DFT-HSE06 run on BN (F-43m), antisite N on the B sublattice (N(B)), charge +1, spin 1/2, about C3v symmetry, nucleus: B with 4 N at 1.55 to 1.57 Å, 3.79 Å from the atom with the most spin, mean of 3 alike (remark: in a test radical the isotropic part was over 25% off the all-electron value) finished: smallest-magnitude principal value of the ¹¹B hyperfine tensor = 2.74 MHz, intermediate-magnitude principal value of the ¹¹B hyperfine tensor = 2.76 MHz, largest-magnitude principal value of A(¹¹B) = 4.89 MHz, core spin-polarisation contribution to the ¹¹B Fermi contact term = -0.38 MHz